{"formula": "MgHg2Zn2Te5", "sg": "Imm2, No. 44", "xc": "SevenNet-0 (machine-learned potential)", "remark": "without LO-TO splitting", "highest phonon wavenumber at q = 0 (without LO–TO splitting) [cm⁻¹]": 260}